Simulation summary

The etch step (*Si)SnF3 → *SiF + SnF2(g) (SnF2 leaving; once the site has reacted with 2 F2; Sn in place of the reacting Si atom) on F-terminated Si(100)-(2×1) (one F per dimer atom) (in-plane cell area of 1.18 nm²) was studied in r²SCAN+rVV10 (remark: this method missed its lab check on barriers; may include the relief of strain in an etched pit), where its activation barrier in the backward direction from an intermediate equals 1.74 eV.